{"compound": "amorphous SiO2 with 4.1 OH per nm²", "system": "reaction O-[C5H13O2Si]* + MoF6 → O-MoF5* + [C5H13O2Si]F at a full inhibitor layer of trimethoxy(propyl)silane (bound by Si(nPr)(OMe)3 + H* → SiC5H13O2* + CH4O; 2.8 per nm²), 1.45 nm² cell", "method": "HSE06-D3(BJ)//r2SCAN+rVV10", "remark": "not checked against measurements; an unconfirmed saddle; one patch of a glass that a learned potential made; the slab has a lower form", "ΔE_TS (vs. separated reactants) [eV]": 1.35, "activation energy E_a referenced to the adsorbed state [eV]": 1.62}
{"compound": "hydroxylated monoclinic HfO2(-111), with 2.3 terminal OH and 2.3 bridging OH per nm²", "system": "F atom (bonded to Xe) of intact adsorbed XeF2, coverage 0.76 per nm²", "method": "r2SCAN ΔSCF on r2SCAN+rVV10 geometries", "remark": "not checked against measurements; at best metastable, as a reacted form is lower", "initial-state part of BE(F 1s) − BE(1s of Xe-bonded F in XeF2 gas) [eV]": 0.82}